Simulation summary

When AuCsF$_{6}$Rb (space group #8) is calculated with r²SCAN, the ⟨q$_{Bader}$⟩(Cs) is 0.94 e, the ⟨q$_{Bader}$⟩(Rb) is 0.93 e, the ⟨q$_{Bader}$⟩(Au) is 1.86 e and the ⟨q$_{Bader}$⟩(F) is -0.62 e.